Computed values

Formula	System	Functional	Remark	Result
AlCl3 on OCH3-functionalized α-cristobalite SiO2(101) (4.9 OCH3 per nm²)	undissociated, 0.61 molecules/nm²	r2SCAN+rVV10	at best metastable, as a reacted form is lower in r2SCAN+rVV10	net Bader charge on the adsorbate 0.02 e; vacuum level shift on adsorption 0.94 eV
N on O's site in amorphous InGaZnO4 (cooled at 270 K/ps)	at an O site originally bonded to Zn at 2.00 Å, Zn at 2.00 Å, In at 2.09 Å, Ga at 2.26 Å	HSE06 (relaxed in HSE06)	a learned potential made the glass; not checked against measurements, and a related check on crystals missed; one site in one model; includes a lasting rearrangement of the glass	effective correlation energy U -0.10 eV
a-HfO2 with a surface OH coverage of 6.7 per nm²	reaction HfCl4 → HfCl3* + Cl* at a full inhibitor layer of methanesulfonic acid (bound by MeSO3H + OH* → CH3SO3* + H2O; 4.2 per nm²), less one molecule per cell,, supercell area of 1.19 nm²	ωB97M-V//r2SCAN+rVV10	not checked against measurements; one patch of a glass that a learned potential made; the reference layer relaxed to a lower form	transition-state energy (relative to the separated reactants) -0.65 eV; activation barrier (from the adsorbed state) 0.74 eV; shift of the transition-state energy by the inhibitor (inhibited less uninhibited surface, each at its best site) 1.90 eV
diamond cubic elemental silicon	antimony–vacancy pair (SbSi–VSi), charge -2, spin 1/2, about D3d symmetry, nucleus: Sb with 6 Si at 2.82 to 2.83 Å, part of the defect, 2.82 Å from the atom with the most spin	DD-PBE0 on HSE06 geometries	probably depends on the cell's size; sensitive to the k-mesh; the isotropic part lacks core polarization	isotropic ¹²¹Sb hyperfine coupling a 4605 MHz; axial ¹²¹Sb hyperfine coupling b (A∥ = a + 2b) -4.56 MHz
beta-trisilicon tetranitride	antimony replacing nitrogen (SbN), q = -2, 3-fold coordinated N site, host N–Si bond lengths 1.73–1.74 Å	r²SCAN	-	Bader charge of Si (one atom 3.0 Å from the defect's centre) 3.05 e; Bader charge of Si (one atom 3.2 Å from the defect's centre) 3.07 e; Bader charge of N (one atom 3.3 Å from the defect's centre) -2.33 e; Bader charge of N (mean over 3 atoms 3.4 Å from the defect's centre) -2.31 e; Bader charge of N (mean over 2 atoms 3.5 Å from the defect's centre) -2.30 e; Bader charge of Si (one atom 3.6 Å from the defect's centre) 3.06 e
SiH2OC(CH3)(CHC(CH3)(O))* → acac* + SiH2* on Ru(10-15)	acac: acetylacetonate	r2SCAN+rVV10//rev-vdW-DF2	not checked against measurements	reaction energy (each species adsorbed separately) 0.06 eV